Computed values

When the reaction CHNH* → CNH* + H* on Al/Ni-terminated NiAl(110) is calculated with harmonic transition-state theory on RPBE//rev-vdW-DF2, the log10 of the forward rate constant in s⁻¹ (200 °C) is 2.8, the log10 of the forward rate constant in s⁻¹ (300 °C) is 4.6, the log10 of the forward rate constant in s⁻¹ (400 °C) is 5.9 and the log10 of the backward rate constant in s⁻¹ (300 °C, per site at unit coverages) is 6.7.